Calculated properties

* rutile TiO2 (P42/mnm), Rh on Ti's site, charge +1, spin 1, about Cs symmetry, nucleus: O with 1 Rh at 1.82 Å and 2 Ti at 2.15 to 2.16 Å, 1.82 Å from the atom with the most spin: DFT-HSE06 isotropic ¹⁷O hyperfine constant A_iso -16.0 MHz, ¹⁷O anisotropic HFCC A_aniso (A∥ = A_iso + 2A_aniso) -20.9 MHz, e²qQ/h for ¹⁷O -3.81 MHz, η 0.57, integrated spin magnetization in the atom's Voronoi volume 0.420 electrons, atomic s spin population ρ_s (PAW sphere) 0.007 electrons
* HfZrO4 (Pc), La on Hf's site next to a vacancy of O, polar orthorhombic phase, Hf and Zr in alternate (001) planes, charge 0, spin 1/2, on the O site with 2 Hf and 1 Zr at a mean 2.11 Å, about C1 symmetry, nucleus: O with 2 Hf at 2.08 to 2.33 Å and 2 Zr at 2.17 to 2.23 Å, 2.23 Å from the atom with the most spin: DFT-HSE06 isotropic ¹⁷O hyperfine constant A_iso -14.2 MHz, ¹⁷O anisotropic HFCC A_aniso (A∥ = A_iso + 2A_aniso) -4.84 MHz, integrated spin magnetization in the atom's Voronoi volume 0.079 electrons, atomic s spin population ρ_s (PAW sphere) 0.002 electrons, net p-electron spin within the atom's projector augmented-wave sphere 0.018 electrons
* theta-Al2O3 (C2/m), Mg on Al's site next to Si on Al's site, charge -1, spin 1/2, on the Al site with 4 O at a mean 1.77 Å and the Al site with 6 O at a mean 1.93 Å, about C1 symmetry, nucleus: O with 1 Si at 1.71 Å and 2 Al at 1.82 to 1.84 Å, 1.71 Å from the atom with the most spin: DFT-HSE06 (remark: this charge is never the stable one) isotropic ¹⁷O hyperfine constant A_iso -162 MHz, ¹⁷O anisotropic HFCC A_aniso (A∥ = A_iso + 2A_aniso) -14.9 MHz, e²qQ/h for ¹⁷O 3.78 MHz, η 0.79, integrated spin magnetization in the atom's Voronoi volume 0.104 electrons, atomic s spin population ρ_s (PAW sphere) 0.017 electrons
* monoclinic gallium oxide, complex of a substitutional Li impurity at the Ga site and a substitutional Sn impurity at the Ga site, charge +1, spin 1, on the Ga site with 4 O at a mean 1.84 Å and the Ga site with 6 O at a mean 2.00 Å, about Cs symmetry, nucleus: O with 2 Ga at 1.89 to 2.01 Å and 1 Li at 1.93 Å, with the most spin, mean of 2 alike: DFT-HSE06 isotropic ¹⁷O hyperfine constant A_iso -29.4 MHz, ¹⁷O anisotropic HFCC A_aniso (A∥ = A_iso + 2A_aniso) -63.6 MHz, e²qQ/h for ¹⁷O -12.6 MHz, η 0.52, integrated spin magnetization in the atom's Voronoi volume 0.834 electrons, atomic s spin population ρ_s (PAW sphere) 0.013 electrons
* monoclinic hafnium oxide, substitutional Tc impurity at the Hf site, charge -1, spin 1, about C1 symmetry, nucleus: O with 1 Tc at 2.00 Å and 2 Hf at 2.04 to 2.07 Å, 2.0 Å from the atom with the most spin: DD-PBE0 on HSE06 geometries isotropic ¹⁷O hyperfine constant A_iso -1.21 MHz, ¹⁷O anisotropic HFCC A_aniso (A∥ = A_iso + 2A_aniso) -3.36 MHz, e²qQ/h for ¹⁷O -2.33 MHz, integrated spin magnetization in the atom's Voronoi volume 0.065 electrons
* hafnium silicate (I4_1/amd), substitutional Co impurity at the Hf site, charge -2, spin 3/2, about Cs symmetry, nucleus: O with 1 Si at 1.60 Å and 1 Hf at 2.03 Å, 2.33 Å from the atom with the most spin, mean of 2 alike: DFT-HSE06 isotropic ¹⁷O hyperfine constant A_iso -5.89 MHz, ¹⁷O anisotropic HFCC A_aniso (A∥ = A_iso + 2A_aniso) -1.84 MHz, e²qQ/h for ¹⁷O -3.38 MHz, η 0.19, integrated spin magnetization in the atom's Voronoi volume 0.022 electrons, atomic s spin population ρ_s (PAW sphere) 0.002 electrons
* tetragonal strontium titanate, complex of a substitutional Al impurity at the Ti site and a substitutional F impurity at the O site, charge +1, spin 1/2, on the O site with 4 Sr and 2 Ti at a mean 2.49 Å, about C1 symmetry, nucleus: O with 2 Ti at 1.94 to 1.99 Å and 3 Sr at 2.62 to 2.83 Å, 2.83 Å from the atom with the most spin: PBEsol on HSE06 geometries (remark: some of the distortion may be the host's own) isotropic ¹⁷O hyperfine constant A_iso -4.38 MHz, ¹⁷O anisotropic HFCC A_aniso (A∥ = A_iso + 2A_aniso) -7.77 MHz, e²qQ/h for ¹⁷O -0.95 MHz, integrated spin magnetization in the atom's Voronoi volume 0.050 electrons
* rutile GeO2 (P42/mnm), Rh on Ge's site, charge 0, spin 1/2, about D2h symmetry, nucleus: O with 2 Ge at 1.86 to 1.89 Å and 1 Rh at 1.95 Å, 1.95 Å from the atom with the most spin, mean of 4 alike: DFT-HSE06 isotropic ¹⁷O hyperfine constant A_iso -3.27 MHz, ¹⁷O anisotropic HFCC A_aniso (A∥ = A_iso + 2A_aniso) -6.60 MHz, e²qQ/h for ¹⁷O 8.22 MHz, η 0.15, integrated spin magnetization in the atom's Voronoi volume 0.030 electrons, net p-electron spin within the atom's projector augmented-wave sphere 0.024 electrons
* MgO (Fm-3m), F on O's site next to Ga on Mg's site, charge +1, spin 1/2, about C4v symmetry, nucleus: O with 6 Mg at 2.07 to 2.14 Å, 3.67 Å from the atom with the most spin, mean of 4 alike: DFT-HSE06 (remark: this charge is never the stable one) isotropic ¹⁷O hyperfine constant A_iso -4.78 MHz, ¹⁷O anisotropic HFCC A_aniso (A∥ = A_iso + 2A_aniso) -0.51 MHz, e²qQ/h for ¹⁷O -0.32 MHz, η 0.76, integrated spin magnetization in the atom's Voronoi volume 0.003 electrons, atomic s spin population ρ_s (PAW sphere) 0.001 electrons
* monoclinic ZrO2 (P21/c), Hf on Zr's site next to Y on Zr's site, charge +1, spin 1, about C1 symmetry, nucleus: O with 2 Zr at 2.01 to 2.14 Å and 1 Y at 2.17 Å, 2.83 Å from the atom with the most spin: PBEsol on HSE06 geometries isotropic ¹⁷O hyperfine constant A_iso -2.96 MHz, ¹⁷O anisotropic HFCC A_aniso (A∥ = A_iso + 2A_aniso) -4.82 MHz, e²qQ/h for ¹⁷O -1.02 MHz, integrated spin magnetization in the atom's Voronoi volume 0.072 electrons
* α-quartz silica, complex of a substitutional Hf impurity at the Si site and a substitutional Sn impurity at the Si site, charge -1, spin 1/2, about C1 symmetry, nucleus: O with 1 Hf at 1.87 Å and 1 Sn at 1.99 Å, 1.99 Å from the atom with the most spin: r²SCAN on HSE06 geometries (remark: a lower, rearranged state exists; in a test radical the isotropic part was over 25% off the all-electron value) isotropic ¹⁷O hyperfine constant A_iso -12.0 MHz, ¹⁷O anisotropic HFCC A_aniso (A∥ = A_iso + 2A_aniso) -2.14 MHz